crystal & symmetry & system & method & remark & result & lab value \\
\hline
GaB2P3 & P3m1 & -0.8% isotropic strain within the (0001) plane & DFT (r2SCAN) & - & a 3.384 Å; lattice parameter c 8.542 Å; density 3.612 g/cm^3; average nearest-neighbor distance 2.019 Å; shortest bond length from Ga to its first coordination sphere 2.212 Å; longest Ga bond length in the first coordination shell 2.330 Å & - \\
Al4Ga2ZnY & P4/mmm & - & MACE-MPA-0 (machine-learned potential) & - & lowest zone-center optical phonon frequency (negative if imaginary) 62.91 cm^-1 & - \\
ordered Hf0.5Ti0.5Te2 & P2/m & 6 GPa & r²SCAN+rVV10 & - & near-Fermi-level density of states (DOS, window half-width ≈ 0.2 eV) 0.321 states/eV per atom & - \\
ordered Ge0.5Sn0.5Se0.5Te0.5 & R-3m & - & DFT (PBEsol) & - & E_f -0.25 eV atom⁻¹ & - \\
hexagonal gallium nitride & - & -2% isotropic strain within the (10-10) plane & DFT (PBEsol) & - & static relative permittivity 10.0 & unstrained GaN (wurtzite, P63mc): static permittivity 9 \\
CdBeGe2As4 & I-42m & - & hybrid DFT (HSE06) & - & calculated Eg^dir 0.308 eV & - \\
3R-MoSSe & R3m & -1.5% isotropic strain within the (0001) plane & PBEsol on HSE06 bands + spin-orbit coupling & doubtful & electron mobility averaged over all directions at 300 K 199.0 cm²/(V s); average electron mobility μe parallel to the strain plane at 300 K 195.2 cm²/(V s) & - \\
MoPbSe4 & I41/a & - & hybrid DFT (HSE06) & - & calculated Eg^dir 0.891 eV & - \\
Nb2TaN3 & P4/mmm & - & PBEsol+DMFT & - & largest lasting magnetic moment of any d shell in the paramagnetic regime 0.108 μ_B; highest instantaneous on-site magnetic moment of the d electrons 1.615 μ_B; mass enhancement factor 1.078 & - \\
ZnBeS2 & Pmc21 & - & r²SCAN+SOC & - & E_f -1.09 eV atom⁻¹ & - \\
ordered ZnGa1.5Al0.5O4 & R-3m & -3% isotropic strain within the (0001) plane & DFT (PBEsol) & - & calculated band gap 2.93 eV & - \\
ordered Sc0.5Al0.5N & C2/m & uniaxial strain ∥ [100]: +2% & TM & - & calculated Eg^dir 1.633 eV & - \\
NiFeMn & Imm2 & - & DFT (PBEsol) & doubtful & magnetic moment 0.01 μB per atom & - \\
B3N2As & I-4m2 & uniaxial strain ∥ [001]: -3.6% & DSH & - & calculated band gap 1.87 eV & - \\
ordered CaSi1.5Ge0.5O5 & P-1 & - & DFT (PBEsol) & - & isotropic aggregate VS 4.166 km/s; θD from elastic constants 634.3 K & - \\
ZrSc2Mg2 & I4/mmm & - & DFT (PBEsol) & without LO-TO splitting & highest-frequency Γ mode without LO–TO splitting 248 cm^-1 & - \\